DFT results

crystal; symmetry; case; theory; remark; result
Si; -; substitutional Sb neighboring a N interstitial (Sb_Si–Nᵢ), charge +2, Cs symmetry, local vibrational mode: the highest of 2, mainly a stretch of Si-N; HSE06 at r²SCAN's lattice; -; harmonic wavenumber (64-site cell, one k-point) 900 cm-1
alpha-quartz SiO₂; -; H interstitial neighboring an O interstitial (Hᵢ–Oᵢ), charge +1, C1 symmetry, local vibrational mode: the highest of 3, mainly a stretch of O-H; r2SCAN meta-GGA; rough, as the stretch pulls hard on its neighbours; "harmonic wavenumber 3143 cm-1; harmonic wavenumber (D in place of the defect's H) 2299 cm-1; harmonic wavenumber (¹⁸O in place of ¹⁶O at the defect's O) 3132 cm-1"
β-phase Si₃N₄ (0001) surface with areal densities of 6.0 NH₂/nm² and 6.0 NH/nm²; -; "band of the bend of NH bonded to Hf and Si (mixed with the symmetric N-C stretch of CH3 bonded to N; one mode per cell) at the reacting site after the step N-H* + Hf(NMe2)4 → N-Hf(NMe2)3* + HNMe2, 1.5 nm² cell"; r²SCAN+rVV10; "such values missed their lab check in r2SCAN+rVV10; the product may have lower forms"; harmonic wavenumber 974 cm-1
hydroxyl-terminated α-Al₂O₃(0001) (15.3 μ-OH/nm²); -; "band of the Al-O stretch of OH bonded to two Al and Hf (mixed with the skeletal bend at Al bonded to six O; motion of the slab's own bonds; one mode per cell) at the reacting site after the step O-H* + HfI4 → O-HfI3* + HI, 1.4 nm² cell"; DFT (PBEsol); "such values missed their lab check in r2SCAN+rVV10; the product may have lower forms; less sure, as it couples to atoms that were held"; harmonic wavenumber 613 cm-1
baddeleyite-type HfO₂; -; B substitutional on Hf (B_Hf), charge -1, C1 symmetry, local vibrational mode: the highest of 3; r2SCAN meta-GGA; its lab check passed, but had no case like this; "harmonic wavenumber 1289 cm-1; harmonic wavenumber (¹⁰B in place of ¹¹B at the defect's B) 1336 cm-1; harmonic wavenumber (¹⁸O in place of ¹⁶O at an O 1.36 Å from the defect's B) 1277 cm-1"
otherwise H-covered 4H-SiC(000-1) with bilayer steps; -; "band of the bend of CH bonded to three Si (2 modes per cell) at the reacting site after the step SiH4(g) → SiH3* + H* (at an atom of a step's edge and the lower terrace's nearest (bare Si and bare C); with very narrow terraces), 2.6 nm² cell"; rev-vdW-DF2; the product may have lower forms; harmonic wavenumber (intensity-weighted mean) 939 cm-1
Ge(111) with an adlayer of H; -; loss peak (mostly the Ge-H stretch of GeH bonded to three Ge) in the infrared difference spectrum (after less before, reacting groups only, field normal to the surface, 20 cm-1 line width) of the step AsH3(g) + H* → AsH2* + H2(g) (at a surface Ge atom), 1.2 nm² cell; r²SCAN+rVV10; the product may have lower forms; harmonic wavenumber 2044 cm-1
bixbyite In2O3; Ia-3; F on O's site next to N on O's site, charge 0, C1 symmetry, local vibrational mode: the only one; PBEsol at r²SCAN's lattice; its lab check passed, but had no case like this; harmonic wavenumber 653 cm-1